Computed values

a free-standing (111) film of 5 cation layers cut from rhombohedral (R3) HfO2, indexed on a 5.1 × 5.1 × 5.1 Å cell, bare, faces named by its polarization as cut / r2SCAN+rVV10 (remark: not checked against measurements; the film left that phase as it relaxed, and what it became depends on the search) / avg. O bond length (O CN = 2, negative polar face) 1.99 Å / mean atoms-in-molecules (AIM) charge per O atom bonded to 2 cations at the negative (P−) polar face -1.25 e / avg. O bond length (O CN = 3, negative polar face) 2.12 Å / mean atoms-in-molecules (AIM) charge per O atom bonded to 3 cations at the negative (P−) polar face -1.33 e / avg. O bond length (O CN = 4, negative polar face) 2.18 Å / mean atoms-in-molecules (AIM) charge per O atom bonded to 4 cations at the negative (P−) polar face -1.33 e